First-principles data

- rock-salt InN (No. 225), neutral missing indium atom, supercell of 32 atoms, under nitrogen-rich conditions: DFT (PBE) (remark: doubtful: it includes the strain energy of another functional's geometry) E_f 3.9 eV
- MgCd3S4 (No. 11), (0 1 0) surface, 9.5 Å thick film: DFT (PBEsol) calculated energy gap 0.0 eV
- CdO, (001) film, about 7 Å thick, with Cu for the outermost Cd: DFT (PBEsol) density of states within about 0.2 eV of the Fermi energy 0.827 states/eV per atom, DOS spin polarization near EF -20.47 %, largest local spin magnetic moment μ_spin 0.326 μ_B
- CaF2 (No. 139), neutral copper interstitial defect, biaxial ε∥ = +1% on (001), 24 atoms/cell: WC cell spin magnetic moment 1 μ_B, largest local spin magnetic moment μ_spin 0.273 μ_B
- ScInN2 (No. 156): hybrid DFT (HSE06) calculated maximum bandgap in the neighbourhood of the Fermi energy 2.340 eV, calculated occupied-unoccupied gap 2.340 eV
- Cd3SSeTe (No. 156), neutral antisite tellurium on the sulfur sublattice, 24-atom cell, μi = μi(pure element): PBEsol+D3(BJ) (remark: doubtful: it includes the strain energy of another functional's geometry) E_f 0.2 eV
- ZrSnS4 (P-3m1): r2SCAN+D3(BJ) cell length a 3.667 Å, c-axis lattice parameter 11.76 Å
- Sn2SiGeO8 (No. 82): DFT (PBE) ΔH_mix relative to SnGeO4 (I41/a) and SnSiO4 (I41/a) 4.584 meV per atom
- TiWGe2Si2 (No. 5), (1 0 0) surface, 6.2 Å thick film: DFT (PBEsol) surface energy 1.8 J m-2
- MgCoO2 (No. 31): DFT (PBE) (remark: not the ground state) net magnetic moment μ 0.8 Bohr magnetons per atom
- rhombohedral LiNbO3 (No. 161), (11-20) surface, 10.3 Å thick film: HSE06@PBE calculated energy gap 5.1 eV; vs experimental value: bulk LiNbO3 (R3c): band gap = 4.0 eV (approximate value)
- Sn2SiGe3 (P3m1), (11-20) surface, 8.4 Å film, hydrogen-capped: DFT (PBEsol) slab thickness between the outermost non-H nuclei 6.460 Å, smallest separation between two non-hydrogen atoms 2.387 Å